Computed values

DFT (PBEsol) run on YScCu2Si2 (Imm2) finished: ΔEf = -0.68 eV/atom
r2SCAN meta-GGA run on Cd₄MgTe₅ (I4̄m2) finished: ΔEf = -0.66 eV/atom
PBEsol+D3 run on α-sodium aluminate finished: ΔEf = -2.86 eV/atom; vs observed: NaAlO2 (Pna21): formation enthalpy -1133.1 kJ/mol (298 K)
HSE06+D3(BJ) run on VW₂S₅Te (Cm) (remark: doubtful: it includes the strain energy of another functional's geometry) finished: ΔEf = -0.86 eV/atom
MACE-MPA-0 (machine-learned potential) run on ZrTaCGe (P6̄m2) finished: ΔEf = -0.68 eV/atom
r2SCAN+D3(BJ) run on GaInZnS₄ (I4̄) finished: ΔEf = -0.92 eV/atom
PET-OMat-S (machine-learned potential) run on Sr₅S₄Se (C2/m) finished: ΔEf = -2.13 eV/atom
PET-OMat-S+D3(BJ) (machine-learned potential) run on ZnBeTe₂ (I4̄2d) finished: ΔEf = -0.35 eV/atom
HSE06 hybrid DFT run on Cu₂Mg₂Ca₃As₄ (P3̄m1) finished: ΔEf = -1.00 eV/atom
vdW-DF2 run on Na₃Cs₃H₄F₂ (Amm2) finished: ΔEf = -1.07 eV/atom
r2SCAN meta-GGA run on Ti2SiGe3 (P3m1) finished: ΔEf = 0.30 eV/atom
r2SCAN+D3(BJ) run on Nb4SiGe3Se4 (I-42m) finished: ΔEf = -0.63 eV/atom